Simulation summary

[PBEsol ΔSCF on r2SCAN+rVV10 geometries] OH-terminated amorphous SiO2 (4.1 OH nm⁻²), surface O atom (bonded to Si, and to Si of the adsorbate; 0.4 Å below the adsorbate-free surface's top heavy atom) beside the adsorbed product of the step O-H* + Si2H6 → O-SiH3* + SiH4, θ = 0.69 nm⁻² (remark: its lab check passed, but had no case like this; one small patch, and a learned potential made the glass; the surface is metastable, as it has a lower form; the product may have lower forms): O 1s binding energy (referenced to the vacuum level of the adsorbate-free surface, calibrated to one measured line) = 538.07 eV, O 1s core-level shift with respect to the substrate line = -0.09 eV
[transition-state theory on optB88-vdW//r2SCAN+rVV10] amorphous HfO2 surface with an OH density of 6.7 nm⁻², reaction O-H* + HfI4 → O-HfI3* + HI at a full inhibitor layer of acetylacetone (enol) (bound by Hacac + OH* → C5H7O2* + H2O; 3.3 per nm²), supercell area 1.19 nm², p_gas = 10 Pa (remark: not checked against measurements; a surface atom is drawn up, over an unknown barrier; an unconfirmed saddle; one patch of a glass that a learned potential made; with estimated vibrations): log10 of the net rate per site in s⁻¹ at 150 °C, ignoring competing reactions = -6.2, log10 of the net rate per site in s⁻¹ at 250 °C, ignoring competing reactions = -5.3, log10 of the net rate per site in s⁻¹ at 350 °C, ignoring competing reactions = -4.7
[r2SCAN on r2SCAN+rVV10 geometries] hydroxyl-terminated α-Al2O3(0001) at a bridging OH coverage of 15.3 nm⁻², O atom (in a molecule with no bond to the surface; bonded to H and C; accepting 2 H bonds from O, donating an H bond to O) of intact adsorbed EtOH, θ = 0.73 nm⁻²: net Bader charge of the oxygen atom in the ground state = -1.24 e, O Bader charge (core-hole state, incl. hole charge) = -0.73 e, number of electrons gained by the adsorbate on core-hole formation from Bader analysis, which overestimates the charge transfer = 0.13
[ωB97X-D3(BJ)] gaseous Zr(OiPr)3, name: triisopropoxozirconium: zero-point energy E_ZP = 8.023 eV
[r2SCAN ΔSCF] amorphous InGaZnO4 of low density (5.53 g/cm³), Ga atom (with a share of the trapped electrons; neighbours O at 1.84, 1.85 and 1.89 Å; nearest metal Zn at 2.57 Å; 1.68 Å from the defect) at an O vacancy (charge 0; the missing O was bonded to 1 In, 1 Ga and 1 Zn; nearest metals Zn at 1.4 Å, Ga at 1.7 Å, In at 1.9 Å, Zn at 2.8 Å and Zn at 3.4 Å) (remark: not checked against measurements; a learned potential made the glass): Ga 2p binding energy relative to the average for gallium in the defect-free film = -0.50 eV
[rev-vdW-DF2] BN adsorbed on the Mo(110) surface: minimum bond length from adsorbed-species boron to surface molybdenum = 2.17 Å, minimum bond length from adsorbed-species nitrogen to surface molybdenum = 2.03 Å, intramolecular B–N bond length of the adsorbed species = 1.38 Å
[RPBE//r2SCAN+rVV10] (010) surface of fluorinated β-Ga2O3, 11.6 F atoms/nm², ligand transfer F* + AlCl3 → Cl* + AlFCl2, which hands Cl to a top Ga atom (originally bonded to 3 F and 2 O), 1.37 nm² surface cell (remark: not checked against measurements; the surface is metastable, as it has a lower form): E_ads before reaction (negative = bound) = -1.06 eV, ΔE_rxn (separated reactants → separated products) = -0.43 eV, energy change from the separated reactants to the products as adsorbed, desorption not included = -0.69 eV, desorption energy (E_des) of the gas-phase product = 0.26 eV
[optB88-vdW//rev-vdW-DF2] cleavage of fluorine from surface-bound SiF4, with SiF3 and F both staying adsorbed, on NiSi2(111) terminated by silicon (remark: the same calculation in rev-vdW-DF2 missed its lab check): E_a from the adsorbed reactant = 0.94 eV, apparent activation barrier, referenced to the gas-phase reactant = 0.66 eV
[DFT-r2SCAN] purple gold (Fm-3m), Au_Al–V_Al defect complex (remark: this method missed its lab check on diffusion in compounds): E_f,eff (300 °C, stoichiometric composition) = 2.92 eV
[r2SCAN-D4/SMD//B3LYP-D4] the aqueous cleavage of the Ge-H bond of Ge(GeH3)2(OH)-H (a cluster model of germanium) by HF, 3 further explicit waters, etchant at 1 mol/L, direct path with no adduct (remark: this method missed its lab check): ΔG(separated reactants → reactant complex) at 25 °C = 16.0 kJ mol⁻¹, ΔG_TS relative to the free reactants at 25 °C (Ge–F formed, Ge–H broken, H transferred) = 102.8 kJ mol⁻¹, ΔG(separated reactants → product complex) at 25 °C = -9.9 kJ mol⁻¹
[DFT-HSE06] zinc(II) oxide, complex formed by the oxygen vacancy and the oxygen vacancy (VO–VO), lowest-energy structure taken separately for each charge (remark: the pair may not be bound; its two charges lie on unlike sites or axes; not checked against measurements): (0/2+) thermodynamic transition level above the valence band edge = 1.90 eV, d(E_T − E_V)/dp, +2/0 level = -67 meV/GPa, d[E_C − ε(+2/0)]/dP = 83 meV/GPa
[r2SCAN+rVV10] TiF4 adsorbed on single-layer MoS2 without a substrate, adsorbed as the whole molecule, 0.72 per square nanometre: deformation energy of the substrate = 0.00 eV, deformation energy of the adsorbate = 0.04 eV, interaction energy of the strained adsorbate and surface in the distortion/interaction analysis = -0.38 eV, nonlocal correlation contribution to the adsorption energy (dispersion) = -0.22 eV, ΔZPVE upon adsorption = 0.01 eV, harmonic wavenumber of the highest-frequency adsorbate mode = 782 cm⁻¹
[ωB97M-V//PBE0-D3(BJ)] gas-phase reaction SiH2(NHtBu)2 → SiH(NHtBu) + tBuNH2 (remark: not checked against measurements): ΔH^‡(298 K), single step = 293.5 kJ mol⁻¹, activation Gibbs energy ΔG‡ at 298 K and 1 bar for a single step = 292 kJ mol⁻¹, activation Gibbs energy ΔG‡ at 500 K and 1 bar for a single step = 292 kJ mol⁻¹, activation Gibbs energy ΔG‡ at 700 K and 1 bar for a single step = 292 kJ mol⁻¹
[r2SCAN+rVV10] antipolar orthorhombic HfO2 (space group Pbca) in which tantalum substitutes for 3.12% of the cations and nitrogen for 1.56% of the anions, zero stress, one Hf31TaO63N special quasirandom structure (SQS) (remark: not checked against measurements): short lattice constant of the pseudocubic cell = 4.988 Å, length of the middle pseudocubic axis = 5.047 Å, longest edge of the pseudocubic cell = 5.216 Å
[HSE06 ΔSCF on r2SCAN geometries] amorphous In-Zn oxide (In:Zn = 1:1), O atom (neighbours Zn at 1.93 Å (which has 4 O), In at 2.08 Å (5 O), Zn at 2.12 Å (4 O), In at 2.24 Å (6 O); 2.93 Å from the defect) at an O vacancy (charge +2; the missing O was bonded to 1 In and 3 Zn; nearest metals Zn at 2.3 Å, Zn at 2.3 Å, Zn at 2.5 Å, In at 2.5 Å and Zn at 3.0 Å) (remark: not checked against measurements; a learned potential made the glass; without the cell's charged background, about 0.2 eV higher per unit of positive charge): O 1s binding energy relative to the average for oxygen in the defect-free film = 0.17 eV
[DFT-r2SCAN] w-Zn0.67Mg0.33O with 12.5% Al and 6.25% compensating vacancies on the cation sublattice, fully relaxed, single Zn23Mg16Al6O48 SQS, single domain (remark: not checked against measurements): piezoelectric modulus e33 = 1.55 C/m2, piezoelectric modulus e31 = -0.59 C/m2, piezoelectric modulus e15 = -0.41 C/m2, piezoelectric modulus e31,f of a laterally clamped film = -1.47 C/m2